With optB88-vdW, we obtain for a (11-20)-oriented La2AsTe surface (#166) (slab thickness = 11.0 Å) (remark: doubtful: it includes the strain energy of another functional's geometry) a surface energy σ of 1.08 J/m².
Calculations on Sn substituting for In (Sn_{In}) in Pd3Cu3In2 (#47) (substituted fraction x = 1/8) with r2SCAN yield an average DOS within approximately ±0.4 eV of the Fermi level of 0.327 states/eV per atom.
Calculations on Mo substituting for V in CaPd3V4O12 (Im-3) (1 in 8) with WC (remark: doubtful: it includes the strain energy of another functional's geometry) yield a substitution energy E_sub of 1.61 eV.
Calculations on a (100)-oriented Cs2SnCl4Br2 surface (#139) (slab thickness = 15.0 Å) with PBEsol yield an electron affinity of 4.80 eV.
Calculations on TiV3N4 (Pm-3m) with SCAN (remark: doubtful: the cell and its end members may not have kept one structure) yield an energy of mixing ΔE_mix (reference states: TiN and VN, both in space group Fm-3m) of 0.924 meV per atom.
With LDA, we obtain for Ca2MnPd9 (#123) an average DOS within approximately ±0.4 eV of the Fermi level of 0.832 states/eV per atom, a degree of spin polarisation around EF of -0.51 % and a maximum local spin moment of 3.947 μB.
Calculations on Ti substituting for Cu (Ti_{Cu}) in stannite-type Cu2HgSnSe4 (substituted fraction x = 1/8) with HSE06 yield a theoretical largest eigenvalue gap in the neighborhood of the Fermi level of 0.212 eV and a theoretical energy gap between occupied and unoccupied states of 0.000 eV. In the lab, undoped Cu2HgSnSe4 (tetragonal, I-42m) shows a band gap of 0.17 eV.
Calculations on a free-standing 2D crystal of SnGeSSe3 (#11) (1 monolayer) with rVV10 yield a cleavage energy of 0.38 J/m².
With MACE-MPA-0 (machine-learned potential), we obtain for a neutral Pd-on-Al antisite (8-fold site) in Pd5CuAl6 (P2/m) (24-atom cell, from the pure elements) a defect formation energy of 0.10 eV.
Calculations on Ti substituting for In (Ti_{In}) in L12 Ag3In (substituted fraction x = 1/8) with r2SCAN yield an a of 4.173 Å, an average of the 12 shortest interatomic distances from the doping site of 2.914 Å and a relative change in mean atomic volume of -0.890 %.
With LDA, we obtain for Y4Ni2AlGa (#123) (remark: doubtful: it includes the strain energy of another functional's geometry) an energy of mixing ΔE_mix (reference states: Y2NiGa and Y2NiAl, both in space group P4/mmm) of 5.276 meV per atom.
With r2SCAN, we obtain for Ti substituting for Zr (next to 6 Al, 7 Au and 1 Ni) in Zr2NiAu3Al2 (P3m1) (25% Ti) an average DOS within approximately ±0.4 eV of the Fermi level of 0.496 states/eV per atom.